## orthorhombic ZnGeN2 [Pna21]
DFT (PBE) results
mean electron effective mass: 0.18 electron masses

## CsRbSnF6 [P3m1], on the lattice of CsRbTiF6
DFT (PBEsol) results
mean distance to the nearest neighbour: 2.201 Å
mean distance from the Sn site to its 6 nearest neighbours: 1.984 Å

## VAlO3 [R32]
DFT (PBEsol) results
density of states within about 0.2 eV of the Fermi level: 0.496 states/eV per atom
spin polarisation near the Fermi level: 99.99 %
largest spin moment on one atom: 1.458 μB

## titanium monosilicide [Cmmm], +4.5% biaxial strain in the (001) plane, other dimensions held
DFT (PBE) results
density of states within about 0.2 eV of the Fermi level: 0.664 states/eV per atom
energy relative to the unstrained cell: 45.76 meV/atom
mean in-plane stress, positive in tension: 10.21 GPa